DFT results

| crystal | case | method | remark | (+/-) level's depth below the conduction band minimum [eV] |
|---|---|---|---|---|
| chlorine-on-oxygen substitutional defect in InGaZnO₄ (amorphous, low density, 4.75 g/cm³) | at an O site originally bonded to Ga at 1.88 Å, Zn at 2.01 Å, In at 2.26 Å, In at 2.45 Å | DFT-r2SCAN | a learned potential made the glass; not checked against measurements; one site in one model | -0.13 |